{"formula": "B20 NiSi", "sg": "P2_13", "case": "[111] axis strained by +2.4%, remaining dimensions unchanged", "xc": "AM05", "N(E) within ~0.2 eV of E_F [states/eV per atom]": 0.340, "total energy per atom referenced to zero strain [meV atom⁻¹]": 5.860, "tension-positive uniaxial stress [GPa]": 6.822}